DFT (r2SCAN) gives La2Pd3AgGe4 (P-4m2) an avg. Bader vol. (La) of 21.9 Å³, an avg. Bader vol. (Pd) of 20.5 Å³, an avg. Bader vol. (Ag) of 19.4 Å³ and an avg. Bader vol. (Ge) of 18.4 Å³. DFT (r2SCAN) predicts that monoclinic Ti4Am4O9S4 (Cm) has an Am 6d electron count per atom (filled states) of 1.2, an occupied Am 6d band centre relative to E_F of -4.83 eV, an Am 5f electron count per atom (filled states) of 6.4, an occupied Am 5f band centre relative to E_F of -0.80 eV, a Ti 3d electron count per atom (filled states) of 2.1 and an occupied Ti 3d band centre relative to E_F of -4.89 eV. DFT (r2SCAN) gives Sr4AlSi3 (Pmm2) a Si–Si nearest-neighbor distance of 2.52 Å, a NN Al–Si separation of 2.55 Å, a NN Sr–Si separation of 3.30 Å and a NN Sr–Al separation of 3.34 Å. DFT (r2SCAN) predicts that HfTiIn2 (P4/mmm) has a real dielectric function ε_1(633 nm) of 1.1 and an Im(ε) at 633 nm of 18. DFT (r2SCAN) gives trigonal Cu8Pd3Ca (P3m1) an imaginary part of the interband dielectric function at 0.5 eV of 117, an imaginary part of the interband dielectric function at 0.75 eV of 41, an imaginary part of the interband dielectric function at 1 eV of 27, an imaginary part of the interband dielectric function at 1.25 eV of 20, an imaginary part of the interband dielectric function at 1.5 eV of 22 and an imaginary part of the interband dielectric function at 2 eV of 21. DFT (r2SCAN) gives monoclinic Ce5CmN6 (C2/m) an avg. Bader vol. (Ce) of 18.0 Å³, an average QTAIM atomic volume of Cm of 18.3 Å³ and an avg. Bader vol. (N) of 14.5 Å³. r2SCAN + SOC predicts that triclinic GaSeS (P1) has a magnitude of the valence-band spin splitting of 16 meV, a valence-band linear Rashba/Dresselhaus spin-splitting coefficient of 0.08 eV Å and a conduction band spin-splitting energy of 25 meV. DFT (r2SCAN) gives SrLaIn4 (F-43m) a strontium electric field gradient (V_zz) of 0.00 ×10²¹ V/m², a lanthanum electric field gradient (V_zz) of 0.00 ×10²¹ V/m², an indium electric field gradient (V_zz) of 7.84 ×10²¹ V/m², a (V_xx − V_yy)/V_zz at the In site of 0.00, an In NQCC (absolute value) of 146 MHz and a position of the highest-frequency peak in the indium NQR spectrum of 24.4 MHz. r2SCAN+rVV10 shifted to the HSE06 gap predicts that rhombohedral Zr3CdK2S8 (R3m) has a long-wavelength index of refraction of 2.41, an electronic dielectric constant of 5.82, a real part of the complex refractive index at 589 nm of 2.81, a long-wavelength birefringence of 0.324, a Δn at 589 nm of 0.693 and a direct-transition absorption onset at α = 1 × 10⁴ cm⁻¹ of 2.20 eV. r2SCAN+rVV10 predicts that C11H8O3 (P-1) has a heat of formation of -0.22 eV atom⁻¹. DFT (r2SCAN) gives orthorhombic AlZn3Sr2 (Fmmm) a reflectance at 450 nm of 36 %, a reflectance at 550 nm of 64 %, a reflectance at 633 nm of 77 % and a reflectance at 650 nm of 79 %. DFT (r2SCAN) gives tetragonal AlGa2Zn9 (P4/mmm) a wavelength of the reflectance dip of 520 nm and a reflectance at the dip minimum of 76 %.